Simulation summary

alpha-iron(III) oxide (R-3c) (element: Fe) was studied in PBEsol+U+V (U and V by linear response), where its largest atomic magnetic moment from PBEsol+U+V equals 3.80 μB.

Within PBEsol+U+V (U and V by linear response), V2SbO6 (P42/mnm) (element: V) is found to have a largest atomic magnetic moment from PBEsol+U+V of 1.53 μB.

Within PBEsol+U+V (U and V by linear response), Rb2MnPdF6 (P4/mmm) (element: Pd) is found to have a largest atomic magnetic moment from PBEsol+U+V of 4.17 μB.

CoNaO<sub>6</sub>SiV (C2) (element: Co) was studied in PBEsol+U+V (U and V by linear response), where its largest atomic magnetic moment from PBEsol+U+V equals 2.62 μB.

BaTcO3 (Pm-3m) (element: Tc) was studied in PBEsol+U+V (U and V by linear response), where its largest atomic magnetic moment from PBEsol+U+V equals 1.60 μB.

manganese tellurite (MnTeO<sub>3</sub>) (Cc) (element: Mn) was studied in PBEsol+U+V (U and V by linear response), where its largest atomic magnetic moment from PBEsol+U+V equals 4.18 μB.

iron(III) tantalate (FeTaO<sub>4</sub>) (I4<sub>1</sub>md) (element: Fe) was studied in PBEsol+U+V (U and V by linear response), where its largest atomic magnetic moment from PBEsol+U+V equals 3.94 μB.

Within PBEsol+U+V (U and V by linear response), BiCrO3 (Pnma) (element: Cr) is found to have a largest atomic magnetic moment from PBEsol+U+V of 2.49 μB.